{"formula": "reduced-density amorphous InGaZnO₄ (ρ = 4.75 g cm⁻³)", "case": "Ga atom (bonded to 4 O; 3.58 Å from the defect) at interstitial H (charge +1; as a hydroxyl; nearest metals In at 2.5 Å, In at 2.6 Å, In at 2.7 Å, Zn at 2.9 Å and Ga at 3.2 Å)", "xc": "r2SCAN", "remark": "such values missed their lab check; a learned potential made the glass", "nuclear quadrupole coupling constant C_Q of ⁷¹Ga [MHz]": -9.3, "EFG asymmetry parameter η": 0.51}